| Crystal | Symmetry | System | Theory | Result |
|---|---|---|---|---|
| CaTaNO2 | I4/mcm | W dopant on a Ta site, 1 in 8 | DD-r²SCANH | calculated energy separation between the highest filled and lowest empty states 0.000 eV |
| (100)-oriented Mg2Cd3STe4 surface | Imm2 | 6.7 Å film | DFT-HSE06 | calculated E_gap 2.76 eV |
| BaIrGaO6 | P312 | (11-20) surface, 10.4 Å film | TM | valence band maximum below the vacuum level 5.58 eV |
| CrNi5 | Amm2 | - | MACE-MPA-0 (machine-learned potential) | compression modulus 202 GPa |
| BaMnWO6 | P312 | neutral O vacancy, 27-atom cell, from the pure elements | DFT-r2SCAN | energy of formation 3.01 eV |
| Y4SiGeS2 | I-4m2 | (100) surface, 5.6 Å film | optB88-vdW | density of electronic states g(E) within roughly 0.2 eV on either side of the Fermi level 0.105 states/eV per atom |
| Pd3Au2In2Sn | R3m | (11-20) surface, 6.6 Å film | DFT-PBEsol | work function 4.63 eV |
| (10-10)-oriented Hf2Pd3In surface | P-3m1 | 12.0 Å film | DFT-PBEsol | surface energy γ 1.70 J/m^2 |
| LaYMg2Cd4 | P4/mmm | - | DFT-r2SCAN | elastic stiffness constant C33 77.26 GPa; elastic stiffness constant C44 37.61 GPa; alloy formation enthalpy from the P4/mmm parent compounds LaYCd6 and LaYMg6 -99.64 meV per atom; Poisson's ratio νH in the Hill approximation 0.291; isotropic aggregate VP 3.843 km s⁻¹; polycrystalline transverse sound velocity 2.087 km s⁻¹ |
| SrAu2Ga2 | Cmme | Ge dopant on a Ga site (5-fold site), 1 in 12 | DFT-HSE06 | density of electronic states g(E) within roughly 0.4 eV on either side of the Fermi level 0.348 states/eV per atom |
| La2Au3 | I4/mmm | - | DFT-PBEsol | density of electronic states g(E) within roughly 0.4 eV on either side of the Fermi level 0.629 states/eV per atom |
| La3Sc3As2S | Cm | - | DFT-r2SCAN | mass density 5.234 g/cc; average nearest-neighbor distance 2.792 Å; b lattice parameter 3.998 Å; cell angle beta (conventional cell) 94.58 degrees; mean separation ⟨d⟩ between scandium and its 2 closest neighbors 2.694 Å; mean separation ⟨d⟩ between lanthanum and its 2 closest neighbors 3.053 Å |